Crystal & Case & Theory & Remark & Result \\
\hline
gaseous Co(MeCp)2 & name: bis(methylcyclopentadienyl)cobalt & G0W0@ωB97X-D3(BJ)//ωB97X-D3(BJ) & not checked against measurements & ionization energy of occupied level 31, counted from the highest, degenerate levels grouped 22.3 eV; ionization energy of occupied level 32, counted from the highest, degenerate levels grouped 23.7 eV; ionization energy of occupied level 33, counted from the highest, degenerate levels grouped 26.8 eV \\
gas-phase formation of TaH(CH$_3$O)$_4$ and CH$_3$OSiH$_2$SiH$_3$ from Ta(CH$_3$O)$_5$ and Si$_2$H$_6$ via ligand exchange & - & ωB97X-D3(BJ) & - & Ta-H distance (new bond, first product) 1.79 Å; Mayer bond order between the newly bonded Ta and H atoms in the first product 0.98; partial atomic charge (Hirshfeld) on Ta in product 1 0.78 e; r(Si–O) for the bond formed in the second product 1.65 Å; MBO(Si–O) for the new bond in the second product 1.14; Hirshfeld charge q(Si) at the reaction site of product 2 0.29 e \\